Computed values

Task: estimate the RPBE result for orthorhombic HfSiO₄ (Cmmm).
Answer: electron effective mass 0.52 mₑ

Task: estimate the PBE+D3 result for orthorhombic Na₂KCl₃ (010) (Immm) (14.8 Å thick film).
Answer: conduction band minimum below the vacuum level 1.43 eV

Q: What does PET-MAD-S 1.6+D3(BJ) (machine-learned potential) give for cubic AgKCsSbCl₆ (F4̄3m)?
A: The mean atomic volume is 29.6 Å3/atom.

Task: estimate the GGA-PBE result for rhombohedral GeSb₂Te₄ (101̄1) (R3̄m) (3.7 Å thick film).
Answer: electronic DOS in a window of about ±0.2 eV centered on the Fermi energy 0.501 states/eV per atom

Q: What does GGA-PBE give for CuPt-ordered In₂PAs?
A: The unit-cell edge length a is 4.284 angstrom and the unit cell dimension c is 21.00 angstrom.

Q: What does rev-vdW-DF2 give for a sheet of GeSb2Se4 (R3m) (1 layer) (remark: doubtful)?
A: The conduction band minimum below the vacuum level is 5.76 eV.

Task: estimate the r²SCAN result for neutral P on the Al site (next to 4 P) in orthorhombic Al₅GaAsP₅ (Pmm2) (supercell of 24 atoms) (remark: doubtful).
Answer: total spin moment per cell 0.083 μ_B

Experiment gives AlAs (F-43m) a formation enthalpy of -116.3 kJ/mol (cubic, 298 K).
Task: estimate the PET-OMat-S (machine-learned potential) result for AlAs.
Answer: E_f -0.48 eV/atom

Task: estimate the r2SCAN+D3(BJ) result for a sheet of Pt2SSe3 (Cm) (1 layer).
Answer: mean distance to the closest neighbouring atom 2.451 angstrom, z_max − z_min of the atomic positions 2.723 angstrom, unit-cell edge length a 3.645 angstrom and lattice parameter b 6.313 angstrom

Task: estimate the SevenNet-0 (machine-learned potential) result for MgCdZnO3 (P3m1).
Answer: bulk modulus B0 158 GPa

Q: What does HSE06@PBE give for a Se dopant on a N site (site 3 of 4) in monoclinic GeSi₂N₄ (P2₁/m) (1 out of 16)?
A: The calculated largest gap near EF is 1.734 eV, the calculated gap between the highest occupied and lowest unoccupied levels is 0.878 eV, the total spin moment per cell is 1 μ_B and the largest on-site spin moment is 0.186 μ_B.

In the lab, Fe0.8Ni0.2 (alloy) shows a saturation moment per atom of 2.22 μB.
Task: estimate the r²SCAN result for Fe4Ni (I4/m).
Answer: net spin moment 2.33 μB per atom